Simulation summary

PBE+D3(BJ) predicts that monoclinic SnSSe [P2<sub>1</sub>/m] has an a-axis lattice constant of 5.918 angstrom, a b-axis length of 3.752 angstrom, a lattice constant c of 6.483 angstrom, a volumetric mass density of 5.301 g cm⁻³, a mean nearest-neighbour distance of 2.628 angstrom and a ∠(a, c) of the conventional cell of 90.54 degrees. PBE predicts that Zn substituting for Ag in Ca4Ag2PbBi [R-3m] (1 in 8) has an a-axis lattice constant of 5.402 angstrom, a lattice constant c of 26.55 angstrom, a mean dopant–neighbour distance over the 14 closest atoms of 3.535 angstrom and a per-atom volume change ΔV/V<sub>0</sub> of 0.023 %. PBEsol predicts that O replacing C in trigonal TiMo<sub>3</sub>CN<sub>3</sub> [P3m1] (substitution level 1/4) has an a-axis lattice constant of 2.849 angstrom, a lattice constant c of 11.19 angstrom, a mean dopant–neighbour distance over the 6 closest atoms of 2.211 angstrom and a per-atom volume change ΔV/V<sub>0</sub> of 0.010 %. PBE predicts that trigonal PtNi<sub>2</sub> [P-3m1] has an a-axis lattice constant of 2.662 angstrom and a lattice constant c of 6.265 angstrom. PBEsol gives Mn replacing Cd (site 3 of 5) in monoclinic Cd<sub>5</sub>S<sub>4</sub>Se [Cm] (substitution level 1/15) an a-axis lattice constant of 13.75 angstrom, a b-axis length of 4.145 angstrom, a lattice constant c of 10.16 angstrom, a mean dopant–neighbour distance over the 4 closest atoms of 2.431 angstrom and a per-atom volume change ΔV/V<sub>0</sub> of -1.186 %. PBE predicts that FePd [R-3m] has an a-axis lattice constant of 2.715 angstrom and a lattice constant c of 13.06 angstrom. PBE+D3(BJ) gives α-SnO (+0.5% biaxial strain in the (001) plane) an a-axis lattice constant of 3.856 angstrom and a lattice constant c of 4.742 angstrom. Measurements on unstrained SnO (litharge type (B10), P4/nmm) find a = 3.796 Å. PBE predicts that Sn replacing In (site 3 of 3) in rhombohedral In<sub>3</sub>GaO<sub>6</sub> [R3] (substitution level 1/12) has an a-axis lattice constant of 5.472 angstrom, a lattice constant c of 14.47 angstrom, a mean dopant–neighbour distance over the 6 closest atoms of 2.147 angstrom and a per-atom volume change ΔV/V<sub>0</sub> of 0.834 %. PBEsol gives hexagonal Ta<sub>4</sub>NbN<sub>5</sub> [P-6m2] an a-axis lattice constant of 2.926 angstrom and a lattice constant c of 14.34 angstrom. PBE gives N replacing Ge in cubic Si<sub>4</sub>GeC<sub>3</sub> [P-43m] (substitution level 1/4) an a-axis lattice constant of 4.593 angstrom, a mean dopant–neighbour distance over the 4 closest atoms of 1.940 angstrom and a per-atom volume change ΔV/V<sub>0</sub> of -5.803 %. PBEsol gives a (010) thin film of KO<sub>3</sub>Cl (slab thickness of about 8 Å) an a-axis lattice constant of 4.632 angstrom, a b-axis length of 7.023 angstrom, a mean nearest-neighbour distance of 1.737 angstrom and a thickness t measured between outermost atomic centres of 7.789 angstrom. PBE gives Ti substituting for Sb (site 2 of 3) in a sheet of ScSb3Se2Te4 (1 in 6) an a-axis lattice constant of 4.119 angstrom, a b-axis length of 7.403 angstrom, a thickness t measured between outermost atomic centres of 7.043 angstrom, a mean dopant–neighbour distance over the 6 closest atoms of 2.767 angstrom and an areal strain based on area per atom of -0.446 %. PBEsol gives Se replacing Te (next to 2 Bi and 1 Sb) in a sheet of BiSbTe<sub>3</sub> (substitution level 1/12) an a-axis lattice constant of 4.270 angstrom, a b-axis length of 7.400 angstrom, a thickness t measured between outermost atomic centres of 7.482 angstrom, a mean dopant–neighbour distance over the 3 closest atoms of 2.840 angstrom and an areal strain based on area per atom of -0.881 %. PBEsol predicts that S substituting for N in In2NSb [P-4m2] (1 in 8) has an a-axis lattice constant of 4.051 angstrom, a lattice constant c of 5.964 angstrom, a mean dopant–neighbour distance over the 4 closest atoms of 2.742 angstrom and a per-atom volume change ΔV/V<sub>0</sub> of 3.516 %. r2SCAN gives Au substituting for Mg (site 2 of 2) in Mg2Zn3O5 [Cm] (25% Au) an a-axis lattice constant of 10.73 angstrom, a b-axis length of 3.232 angstrom, a lattice constant c of 8.034 angstrom, a mean dopant–neighbour distance over the 4 closest atoms of 2.275 angstrom and a per-atom volume change ΔV/V<sub>0</sub> of 3.171 %. LDA gives Bi substituting for Si in FeB-type TiSi [Pnma] (12.5% Bi) an a-axis lattice constant of 6.514 angstrom, a b-axis length of 3.697 angstrom, a lattice constant c of 5.002 angstrom, a mean dopant–neighbour distance over the 9 closest atoms of 2.736 angstrom and a per-atom volume change ΔV/V<sub>0</sub> of 5.981 %. r2SCAN predicts that K replacing Rb in trigonal Rb<sub>2</sub>SnF<sub>6</sub> [P-3m1] (substitution level 1/6) has an a-axis lattice constant of 6.013 angstrom, a mean dopant–neighbour distance over the 12 closest atoms of 2.990 angstrom and a per-atom volume change ΔV/V<sub>0</sub> of -1.501 %. r2SCAN predicts that tetragonal HfTaSi<sub>2</sub> [P4/mmm] has an a-axis lattice constant of 3.700 angstrom and a lattice constant c of 5.218 angstrom. PBEsol gives S replacing N (site 3 of 6) in trigonal InGaN<sub>2</sub> [P3m1] (substitution level 1/18) an a-axis lattice constant of 3.392 angstrom, a lattice constant c of 16.71 angstrom, a mean dopant–neighbour distance over the 4 closest atoms of 2.428 angstrom and a per-atom volume change ΔV/V<sub>0</sub> of 3.576 %. PBEsol predicts that orthorhombic TaWMo<sub>2</sub>Si<sub>8</sub> [Cmm2] has an a-axis lattice constant of 4.546 angstrom, a b-axis length of 7.898 angstrom, a lattice constant c of 9.081 angstrom, a volumetric mass density of 7.960 g cm⁻³, a mean nearest-neighbour distance of 2.608 angstrom and a shortest interatomic distance of 2.592 angstrom. PBE predicts that Sr2NF [R-3m] has an a-axis lattice constant of 3.789 angstrom, a lattice constant c of 18.67 angstrom, a volumetric mass density of 4.469 g cm⁻³, a mean nearest-neighbour distance of 2.636 angstrom and a shortest interatomic distance of 2.584 angstrom. PBE predicts that orthorhombic HfNiSi<sub>2</sub> [Pmn2<sub>1</sub>] has an a-axis lattice constant of 3.864 angstrom, a b-axis length of 5.697 angstrom, a lattice constant c of 5.169 angstrom, a volumetric mass density of 8.561 g cm⁻³, a mean nearest-neighbour distance of 2.462 angstrom and a shortest interatomic distance of 2.374 angstrom. PBE gives Cd substituting for Mg (site 2 of 3) in Mg3Zn5O8 [Imm2] (1 in 6) an a-axis lattice constant of 6.635 angstrom, a b-axis length of 7.927 angstrom, a lattice constant c of 8.002 angstrom, a mean dopant–neighbour distance over the 4 closest atoms of 2.196 angstrom and a per-atom volume change ΔV/V<sub>0</sub> of 2.233 %. LDA gives Cu substituting for Mn in MnZnS2 [P4/mmm] (1 in 8) an a-axis lattice constant of 3.455 angstrom, a lattice constant c of 4.964 angstrom, a mean dopant–neighbour distance over the 6 closest atoms of 2.479 angstrom and a per-atom volume change ΔV/V<sub>0</sub> of -0.364 %.